Computed values

r2SCAN run on an extra O atom in amorphous Cu50Ta50, mean over cells (remark: not checked against measurements; a learned potential made the glass) finished: zero-point correction to the activation energy of permeation (from triplet O2 gas) = 0.01 eV